First-principles data

Compound, Space group, Theory, Result
Cu3Au-type PtCu3, -, vdW-DF-cx, atomic volume 12.5 Å^3/atom
rhombohedral AlAg, "R-3m, #166", r2SCAN meta-GGA, e-ph resistivity at 300 K (I ∥ ab) 6.455 μΩ-cm; 300 K lattice-scattering resistivity along c 7.925 μΩ-cm; e-ph coupling constant 0.388; electronic mean free path at T = 300 K 14.35 nm
rhombohedral SbAlN2, "R-3m, #166", GGA-PBEsol, lowest zone-center optical phonon frequency (negative if imaginary) -105.8 cm-1
orthorhombic CaGa4, "Fmmm, #69", GGA-PBE, electronic density of states near the Fermi level (within about 0.4 eV) 0.254 states/eV per atom